Calculated properties

Compound; Space group; System; Theory; Result
monoclinic Cu₂PtRuO₅; P2/m; -; r²SCAN; volume 12.5 Å³ per atom
half-Heusler FeNiSb; -; -; r²SCAN; "shear modulus 49 GPa; Young's modulus 129 GPa"
cubic Sn₂ClF₃; P2₁3; (100) surface plane; r²SCAN; surface energy 0.32 J/m²
rhombohedral Sr₃As₂; R-3c; -; diffusion Monte Carlo on cohesion (with LDA's fixed nodes); cohesive energy by diffusion Monte Carlo 3.38 eV per atom